Simulation summary

According to r²SCAN+U, Mn3O10Se3 (C2/m, No. 12) has a Mn 3d PDOS per atom integrated over occupied states of 4.9, a band center ε_3d − E_F of occupied Mn states of -3.86 eV, a Se 4p PDOS per atom integrated over occupied states of 2.0, a band center ε_4p − E_F of occupied Se states of -6.10 eV, an O 2p PDOS per atom integrated over occupied states of 4.8 and a band center ε_2p − E_F of occupied O states of -4.20 eV.

According to r²SCAN, Sc2ZrGa (Pmma) has a volume of 21.3 Å3/atom.

At the r²SCAN level, MgMn3C (P4mm) shows a formation energy of -0.06 eV/atom.

According to r²SCAN+U, CaMg14FeO16 (calcium magnesium iron oxide) (Pmmm, No. 47) has a net magnetization of 0.00 Bohr magnetons per atom.

According to r²SCAN, BiScOsO6 (bismuth scandium osmium oxide) (P-31c, No. 163) has a m(Os) of 0.94 μ_B and a m(O) of 0.07 μ_B.

According to r²SCAN, Ra2SrReO6 (radium strontium rhenium oxide) (R-3, No. 148) has a ⟨q_Bader⟩(Ra) of 1.63 e, a ⟨q_Bader⟩(Sr) of 1.57 e, a ⟨q_Bader⟩(Re) of 2.85 e and a ⟨q_Bader⟩(O) of -1.28 e.

According to r²SCAN+rVV10, Rb3TlNp2S6 (rubidium thallium neptunium sulfide) (C2/m, No. 12) has an electron effective mass along the b axis of 22 mₑ.

At the r²SCAN with spin–orbit coupling level, KMgAlBr6 (potassium magnesium aluminum bromide) (P-31c, No. 163) shows a SOC-induced valence-band spin splitting of 0.00 meV, a valence-band spin-splitting coefficient α of 0.00 eV Å, a conduction-electron spin splitting of 0.00 meV and a k-linear conduction-band spin-splitting coefficient of 0.00 eV Å.

According to r²SCAN, the Pd-In-Ga compound PdInGa4 (I4/mcm, No. 140) has an electronic DOS at the Fermi energy of 0.25 per eV per atom.

At the r²SCAN+U level, Sr4Ti3VO12 (I4/mmm) shows a Ti 3d PDOS per atom integrated over occupied states of 1.9, an occupied Ti 3d band centre relative to the VBM of -4.53 eV, a V 3d PDOS per atom integrated over occupied states of 2.9, an occupied V 3d band centre relative to the VBM of -3.82 eV, an O 2p PDOS per atom integrated over occupied states of 5.1 and an occupied O 2p band centre relative to the VBM of -3.47 eV.

At the r²SCAN level, the Sr-Pd-Pt compound SrPdPt (Imma, No. 74) shows a density of states at the Fermi energy including spin-orbit interaction of 0.55 per eV per atom.

According to r²SCAN, the La-Ni-Ga compound La2NiGa3 (Cm, No. 8) has an orbital-resolved DOS at E_F for La 5d (eV⁻¹ per La atom) of 0.71, an orbital-resolved DOS at E_F for La 4f (eV⁻¹ per La atom) of 0.090, an orbital-resolved DOS at E_F for Ni 3d (eV⁻¹ per Ni atom) of 0.71, an orbital-resolved DOS at E_F for Ga 4s (eV⁻¹ per Ga atom) of 0.038 and an orbital-resolved DOS at E_F for Ga 4p (eV⁻¹ per Ga atom) of 0.45.

At the r²SCAN level, K2Cd(CO3)2 (R-3m) shows a principal EFG component V_zz at the C site of 3.01 ×10²¹ V/m², a C quadrupolar asymmetry parameter η_Q of 0.00, a principal EFG component V_zz at the O site of -13.6 ×10²¹ V/m², an O quadrupolar asymmetry parameter η_Q of 0.91, a magnitude of C_Q(O) of 8.41 MHz and a highest NQR transition frequency for O of 2.26 MHz.

At the r²SCAN level, the Y-Pt-Ga-Al compound Y2Pt4GaAl (P-3m1, No. 164) shows a shortest Pt–Al distance of 2.61 angstrom, a shortest Pt–Ga distance of 2.61 angstrom and a shortest Y–Pt distance of 2.93 angstrom.

According to r²SCAN, the Ca-La-Ag-Sn compound Ca2LaAg2Sn2 (R-3m, No. 166) has a plasma frequency of 2.32 eV, an RMS Fermi velocity of 3.91 ×10⁵ m/s, a ρλ of 37.1 ×10⁻¹⁶ Ω m², a plasma frequency along the direction where it is lowest of 2.15 eV, a plasma frequency along the direction where it is highest of 2.63 eV and a resistivity–mean free path product along the best axis of 30.2 ×10⁻¹⁶ Ω m².

According to r²SCAN, Ta6Mo5Zn (Immm) has a position of the reflectivity dip of 400 nm and a R at the reflectance dip of 51 %.